First-principles data

When tetragonal SnIn<sub>2</sub>S<sub>2</sub>Te<sub>2</sub> in No. 119 (cell parameters taken from SnBi<sub>2</sub>S<sub>2</sub>Te<sub>2</sub>) is calculated with PBE, the density of states within about 0.2 eV of the Fermi level is 0.317 states/eV per atom.

When cubic HfPb in No. 221 is calculated with r²SCAN, the density of states within about 0.2 eV of the Fermi level is 1.106 states/eV per atom and the mean Fermi velocity is 3.361 10⁵ m/s.

We ran PBE on trigonal Sb<sub>3</sub>Se<sub>2</sub>S in No. 164 (cell parameters taken from Bi<sub>3</sub>Se<sub>2</sub>S) (remark: doubtful) and found that its density of states within about 0.2 eV of the Fermi level is 0.497 states/eV per atom.

When monoclinic Ni<sub>3</sub>Ga<sub>2</sub>Sb<sub>2</sub> in No. 12 (uniaxial strain ∥ [100]: +1.5%) is calculated with PBE, the density of states within about 0.2 eV of the Fermi level is 0.463 states/eV per atom, the energy relative to the unstrained cell is 1.263 meV/atom and the uniaxial stress, positive in tension is 1.682 GPa.

We ran PBE on hexagonal Cu<sub>2</sub>In in No. 194 (cell parameters taken from Ag<sub>2</sub>In) and found that its density of states within about 0.2 eV of the Fermi level is 0.282 states/eV per atom.

When unstrained PtMn (P4/mmm) is measured, the ordered moment is 4.3 μB (for Mn, neutron diffraction). When PtMn in P4/mmm (-1% biaxial strain in the (110) plane) is calculated with optB88-vdW (remark: not the ground state), the density of states within about 0.2 eV of the Fermi level is 0.518 states/eV per atom, the mean Fermi velocity is 5.158 10⁵ m/s, the spin polarisation near the Fermi level is -34.57 %, the largest spin moment on one atom is 3.780 μB, the energy relative to the unstrained cell is 2.466 meV/atom and the mean in-plane stress, positive in tension is -2.701 GPa.

When tetragonal ZnCu<sub>2</sub> in No. 139 (cell parameters taken from MgCu<sub>2</sub>) is calculated with PBE, the density of states within about 0.2 eV of the Fermi level is 0.310 states/eV per atom.

We ran r2SCAN+D3(BJ) on trigonal ZrTaSnSe<sub>6</sub> in No. 156 (uniaxial strain ∥ [11-20]: +1%) and found that its density of states within about 0.2 eV of the Fermi level is 0.293 states/eV per atom, its energy relative to the unstrained cell is 0.833 meV/atom and its uniaxial stress, positive in tension is 1.095 GPa.

When Zn3As2 in Pn-3m (at 3 GPa) is calculated with PW91 (remark: doubtful), the density of states within about 0.2 eV of the Fermi level is 0.158 states/eV per atom.

When orthorhombic Y<sub>2</sub>FeCo<sub>3</sub>B<sub>4</sub> in No. 21 (+3.6% [001] uniaxial strain, lateral dimensions fixed) is calculated with vdW-DF, the density of states within about 0.2 eV of the Fermi level is 0.417 states/eV per atom, the energy relative to the unstrained cell is 14.15 meV/atom and the uniaxial stress, positive in tension is 10.04 GPa.

We ran PBEsol on cubic Be<sub>4</sub>TiV in No. 216 ((110) in-plane biaxial strain of +2.4%, no out-of-plane cell relaxation) and found that its density of states within about 0.2 eV of the Fermi level is 0.724 states/eV per atom, its spin polarisation near the Fermi level is -47.52 %, its largest spin moment on one atom is 1.417 μB and its mean in-plane stress, positive in tension is 7.615 GPa.

We ran WC on FeCoB2 in I-4m2 and found that its density of states within about 0.2 eV of the Fermi level is 0.526 states/eV per atom, its spin polarisation near the Fermi level is -46.63 % and its largest spin moment on one atom is 1.590 μB.

Experiment gives TiN (Fm-3m) a shear modulus of 210 GPa (polycrystal, 298 K), a Young's modulus of 440 GPa, a C11 of 625 GPa (cubic) and a C12 of 165 GPa (cubic). When rock-salt TiN is calculated with PBE, the density of states within about 0.2 eV of the Fermi level is 0.424 states/eV per atom, the mean Fermi velocity is 7.050 10⁵ m/s, the shear modulus (Hill average) is 183.2 GPa, the Young's modulus (Hill average) is 450.5 GPa, the elastic constant C11 is 576.8 GPa and the elastic constant C12 is 128.0 GPa.

When orthorhombic Fe<sub>2</sub>Pt<sub>2</sub>PdNi<sub>3</sub> in No. 25 (uniaxial strain ∥ [001]: -1.5%) is calculated with vdW-DF-cx, the density of states within about 0.2 eV of the Fermi level is 0.850 states/eV per atom, the spin polarisation near the Fermi level is -56.72 % and the largest spin moment on one atom is 3.014 μB.

We ran PW91 on CsCl-type AuMg and found that its density of states within about 0.2 eV of the Fermi level is 0.271 states/eV per atom.

We ran vdW-DF2 on RuHfCa2O6 in C2/m, #12 and found that its density of states within about 0.2 eV of the Fermi level is 0.369 states/eV per atom, its spin polarisation near the Fermi level is -99.93 % and its largest spin moment on one atom is 1.375 μB.